Calculated properties

At the ωB97X-D3(BJ) level, an intermediate species in the vapor-phase ligand exchange of ReF₆ with BH₃ producing ReHF₅ and BH₂F (doublet, old and new bonds simultaneously present) shows a B–F distance (bond formed in the reaction) of 1.46 Å and a B-F MBO (bond formed on reaction) of 0.72.